Calculated properties

* (0001)-oriented α-Al2O3 with its surface hydroxylated to 15.3 bridging OH per nm², N atom (in a molecule with no bond to the surface; bonded to 2 C and Hf; accepting an H bond from O; one of 4 alike) of intact adsorbed Hf(NEtMe)4, surface coverage 0.73 nm⁻²: PBEsol ΔSCF on r²SCAN+rVV10 geometries (remark: not checked against measurements) E_B(N 1s) − E_B(N 1s of N bonded to 2 C and one Hf in gaseous TEMAH) -0.55 eV
* bare TiN(100), P atom (in C4H10O3P; bonded to 3 O and C) of reacted BuPO3H2 (split into C4H10O3P (on Ti) and H (on Ti)), coverage 0.56 per nm²: PBEsol ΔSCF on r²SCAN+rVV10 geometries (remark: not checked against measurements; other products may be lower; the hole is probably overscreened in this small cell) core-level P 2p3/2 binding-energy shift (relative to P bonded to 3 O and C in gaseous BuPO3H2, after adding the adsorbate-free surface's work function) -2.95 eV
* V_O + H near the interface of a-SiO2 on a-InGaZnO4, depth in a-SiO2 = 0.1 Å, relative to interface 2: HSE (remark: one site in one model; this method missed its lab check) 115In isotropic hyperfine interaction at the main spin-bearing atom, charge state 0 6851.3 MHz
* GaMe3 adsorbed on GaN(10-10), with one NH2 on each top Ga and one H on each top N, coverage 1.01 per nm², intact: r²SCAN+rVV10 net Bader charge of the adsorbate -0.11 e, adsorption-induced vacuum level shift 0.87 eV
* surface reaction Ni(cyclo[CCHCHCHCH])(CH2CHCH2)(ads) → Ni(CH2CHCH2)(ads) + cyclo[CCHCHCHCH](ads) on Ni2Al3(10-11) (Al termination): RPBE//rev-vdW-DF2 (remark: an adsorbate's ring lies on the surface, and has nearly left its metal) reaction barrier measured from the adsorbed reactant 0.34 eV
* Mo(CO)2(NH3)⁺ + CO + 2e⁻ channel in electron ionization of gas-phase Mo(CO)3(NH3): CCSD(T)//ωB97X-D3(BJ) (remark: not checked against measurements; a large triples correction; a ground state's spin is unsure) thermochemical threshold at 0 K 8.96 eV
* polar orthorhombic (Pca21) Hf0.5Zr0.5O2 with Sc on 12.5% of the cation sites and compensating vacancies on 3.12% of the O sites, (111) epitaxial film, biaxial strain of +2%, alloy modelled by one Hf14Zr14Sc4O62 SQS, spatially uniform switching via a tetragonal structure: r²SCAN (remark: not checked against measurements; the polar phase is strongly distorted) energy barrier for polarization reversal 13.8 meV per formula unit, energy difference between the reversed and initial states at fixed dopant positions 3.9 meV per formula unit, spontaneous polarisation along c, taken as half the switched charge 33.0 μC/cm2
* H/Si(100)-(2×1) at 1 ML coverage (one H on each dimerized Si), band of the C-C stretch of CH3 bonded to C (the lower in wavenumber of 2 such; 2 modes per cell) at the reacting site after the step Si-H* + Ir(acac)3 → Si-Ir(acac)2* + Hacac, cell area 1.2 nm²: GGA-PBEsol (remark: the product may have lower forms) average length of the stretching bonds 1.497 angstrom
* antipolar o-ZrO2 (001) film (Pbca, freestanding, 6 cation layers thick), 10.1 × 5.3 × 5.1 Å indexing cell, bare, 1 Zr replaced by La and 1 H in interstitial sites per 53 Å² cell, dopants in the top cation layer: r²SCAN+rVV10 (remark: not checked against measurements; includes a lasting rearrangement of the host) mean CN_eff(La) 5.1, mean La–ligand bond length 2.424 angstrom, ⟨q_Bader⟩ of La 2.20 e, shortest La–H distance 2.73 angstrom, mean per-bond change in bond vector at large distances from the dopants 0.01 angstrom
* WCl5/fluorinated rutile-SnO2(110) (F_t 4.7 nm⁻², F_br 4.7 nm⁻²), adsorbed as the whole molecule, 0.78 per square nanometre: r²SCAN+rVV10 (remark: a self-trapped state could be lower; the gap nearly closes, so it's sensitive to the cell and method) net Bader charge of the adsorbate 0.76 e, adsorption-induced vacuum level shift -2.17 eV, modulus of the adsorbate's Hirshfeld-projected spin magnetic moment 0.08 μ_B
* pseudomorphic Al0.25Ga0.75As on GaAs(001), Al atom (bonded to 1 Ga at 2.41 Å and 3 As at 2.46 Å; bonded to the added Ga; 3.5 Å into the Al0.25Ga0.75As from the interface) at Ga on As's site (charge -1; spin moment 1 μB; 4.9 Å into the Al0.25Ga0.75As from the interface) in a stack: HSE06 ΔSCF (remark: atoms' shifts narrowly missed their lab check; one small model of the interface; the alloy is an ordered stand-in; the mean of any spin-split line; not converged with the cell's size; the frozen core made Al's shifts 12% off in test molecules) Al 2p BE shift vs. the same atom without the defect -1.07 eV
* HfZrO4 (Pc), Mn on Hf's site, polar orthorhombic phase, Hf and Zr in alternate (001) planes, charge -1, spin 2, about C1 symmetry, nucleus: O with 1 Hf at 2.04 Å and 2 Zr at 2.04 to 2.14 Å, 2.71 Å from the atom with the most spin: HSE smallest-magnitude principal value of the ¹⁷O hyperfine tensor -1.82 MHz, ¹⁷O principal hyperfine coupling constant (middle by magnitude) -1.87 MHz, principal component of A(¹⁷O) with the largest absolute value -4.60 MHz, core spin-polarisation contribution to A_iso(¹⁷O) 0.30 MHz
* amorphous gallium zinc oxide with an atomic Ga:Zn ratio of 1:5, O atom (bonded to 4 Zn; 2.90 Å from the defect) at an O vacancy holding one H (charge +1; as H on metal; the missing O was bonded to 4 Zn; nearest metals Zn at 1.6 Å, Zn at 2.0 Å, Zn at 2.1 Å, Zn at 2.9 Å and Zn at 3.5 Å): r²SCAN (remark: not checked against measurements; a learned potential made the glass; without the cell's charged background, about 0.2 eV higher per unit of positive charge; with the core hole its sign may differ) ΔE_B(O 1s, initial state) with respect to the pristine-film O average -0.16 eV, O 1s binding energy shift in the initial-state approximation, relative to the same atom without the defect -0.22 eV
* amorphous In-Ga oxide (In:Ga = 1:1), O atom (bonded to 2 In and 1 Ga; 3.54 Å from the defect) at interstitial H (charge +1; as a hydroxyl; nearest metals Ga at 2.4 Å, Ga at 2.5 Å, Ga at 2.5 Å, Ga at 2.6 Å and In at 3.2 Å): HSE06 on r²SCAN geometries (remark: such values missed their lab check; a learned potential made the glass) C_Q (e²qQ/h) of ¹⁷O 7.22 MHz
* diamond-cubic germanium (No. 227), substitutional cobalt atom (Co_{Ge}), at the measured lattice, charge -2, spin 3/2, about Td symmetry, nucleus: Co with 4 Ge at 2.35 to 2.36 Å, part of the defect and with the most spin: HSE (remark: transition-metal guests' couplings missed their lab check; the orbital term is left out, and may be large) cobalt-59 hyperfine interaction tensor eigenvalue closest to zero -59.2 MHz, cobalt-59 hyperfine coupling tensor eigenvalue with the second-largest absolute value -59.2 MHz, ⁵⁹Co A-tensor principal component (largest in magnitude) -59.2 MHz, ⁵⁹Co isotropic HFC constant (core-electron contribution) -188 MHz
* amorphous InGaZnO4 surface with 6.9 OH groups per nm², band of the antisymmetric C-H stretch of CH3 bonded to Si (4 modes per cell) at the reacting site before the step O-H* + O-SiMe2(NMe2)* → (O)2SiMe2* + HNMe2 (earlier: SiMe2(NMe2)2 binds at O-H and loses NMe2 as HNMe2), cell area 1.2 nm²: GGA-PBEsol (remark: not checked against measurements; one small patch, and a learned potential made the glass; rough, from few k-points) in-plane infrared intensity I_x + I_y per cell 42 km/mol
* amorphous indium zinc oxide with an atomic In:Zn ratio of 5:1, O atom (bonded to 3 In and 1 Zn; 3.32 Å from the defect) at an O vacancy (charge 0; the missing O was bonded to 4 In; nearest metals In at 1.9 Å, In at 1.9 Å, In at 2.3 Å, In at 2.4 Å and In at 3.8 Å): r²SCAN (remark: such values missed their lab check; a learned potential made the glass; it may ionize in a larger cell) C_Q (e²qQ/h) of ¹⁷O -3.13 MHz, asymmetry parameter η of the electric field gradient tensor 0.69
* interstitial H in a non-crystalline In-Ga-Zn mixed oxide (In:Ga:Zn = 2:1:1 by moles of metal), simulation cell of 171 atoms, sample ID 3, Fermi level at the conduction band bottom, energies vs. ½H2: HISS (remark: a learned potential made the glass; the activation energy is too high, to judge by measurements) E_f + E_m (lowest formation energy, long-range migration barrier), q = +1 0.51 eV
* ferroelectric orthorhombic hafnium oxide, oxygen-oxygen pair (O_{i}–O_{i}), charge state -1, total spin 1/2, approximate point group C1: DD-PBE0 on HSE06 geometries (remark: this charge is never the stable one; the electron may be partly the host's own) total spin population on the Hf atoms -0.01 electrons, total spin population on the O atoms 1.01 electrons
* regular As–As bond with an extra F near the interface of As-terminated GaAs(001) capped by Al2O3, 1.0 Å beneath the top (001) surface of GaAs, As-terminated, in contact with Al2O3, interface 1: HISS (remark: one site in one model; shallow levels aren't counted; the passivant doesn't stay bonded at the defect; the defect moves or rebonds away from this site; includes a wider rearrangement of the stack) stable charge state for E_F from E_V to E_C in GaAs -1 e
* amorphous HfO2 on amorphous InGaZn4O7, In on Hf's site (charge +1; 0.6 Å into the amorphous HfO2 from the interface; nearest its centre are In at 0.0 Å, O at 2.0 Å and O at 2.0 Å) in a stack: PBEsol on HSE06 geometries (remark: atoms' shifts narrowly missed their lab check; one small model of the interface; includes a wider rearrangement of the stack) defect-induced initial-state Zn 2p core-level shift for one atom 3.6 Å from the defect center -0.02 eV, defect-induced initial-state O 1s core-level shift for one atom 3.6 Å from the defect center 0.40 eV, defect-induced initial-state Hf 4f core-level shift for one atom 3.6 Å from the defect center -0.01 eV, defect-induced initial-state O 1s core-level shift for one atom 3.7 Å from the defect center 0.06 eV
* amorphous indium zinc oxide with an atomic In:Zn ratio of 1:2, Zn atom (bonded to 5 O; to 4 O without the defect; 3.44 Å from the defect) at interstitial H (charge -1; as H on metal; nearest metals In at 1.8 Å, Zn at 1.9 Å, Zn at 2.1 Å, In at 2.9 Å and In at 2.9 Å): r²SCAN (remark: such values missed their lab check; a learned potential made the glass; usually not the lowest form at this charge) C_Q(⁶⁷Zn) -18.1 MHz, asymmetry parameter η of the electric field gradient tensor 0.51
* MgO (Fm-3m), Al on Mg's site next to Na on Mg's site, charge 0: r²SCAN (remark: such values missed their lab check) initial-state O 1s core-level binding-energy shift relative to the perfect crystal, averaged over 2 atoms 1.5 Å from the defect center 0.00 eV, initial-state O 1s core-level binding-energy shift relative to the perfect crystal, averaged over 2 atoms 2.5 Å from the defect center 0.45 eV, initial-state O 1s core-level binding-energy shift relative to the perfect crystal, averaged over 2 atoms 2.7 Å from the defect center -0.53 eV, initial-state O 1s core-level binding-energy shift relative to the perfect crystal, averaged over 2 atoms 3.2 Å from the defect center 0.39 eV, initial-state O 1s core-level binding-energy shift relative to the perfect crystal, averaged over 2 atoms 3.4 Å from the defect center -0.51 eV
* C2/m β-Ga2O3 as a free-standing (010) film of 10 cation layers, indexing cell 12.2 Å × 3.0 Å × 5.8 Å, H2O uptake of 2 per 69 Å² per side: LDA on r²SCAN+rVV10 geometries (remark: not checked against measurements; sensitive to the arrangement of H) magnitude of the vacuum potential step across the slab 1.21 eV